- CaMn2Sb2 (P-3m1), neutral Ca-on-Sb antisite, under -2.4% of biaxial strain in the (0001) plane (on the ordered crystal's own axes), 30-atom cell, from the pure elements: r²SCAN (remark: doubtful: it includes the strain energy of another functional's geometry) defect formation energy 4.64 eV
- Bi$_3$SbSe$_2$Te$_4$ (Pm, no. 6), 2D sheet, 1 layer: PBE+D3(BJ) (remark: doubtful) electron affinity χ 4.38 eV
- AgCd (Pm-3m), (110) surface, 7.0 Å film: PET-OMAD-S (machine-learned potential) surface energy per unit area 0.84 J/m2
- SrHfTaNbO8 (Cm): GGA-PBE (remark: doubtful) hole effective mass m$_h$* harmonically averaged over directions 3.659 m₀